Computed values

With MACE-MPA-0 (machine-learned potential), we obtain for the (10-10) surface plane of InSn [P6_3/mmc, No. 194] (12.0 Å thick film) a surface energy of 0.29 J/m².
Calculations on the (001) surface plane of orthorhombic lithium superoxide (5.3 Å thick film) with PBE yield a surface energy of 0.20 J/m².
With PBEsol, we obtain for the (10-11) surface plane of Pt3Pd2 [R-3m, No. 166] (7.1 Å thick film) a surface energy of 2.13 J/m².
Calculations on the (0001) surface plane of 2H-silver (7.1 Å thick film) with r²SCAN+D3(BJ) (remark: doubtful: it includes the strain energy of another functional's geometry) yield a surface energy of 1.22 J/m². Experimentally, Ag (Fm-3m) has a mean surface energy of 1.14 J/m².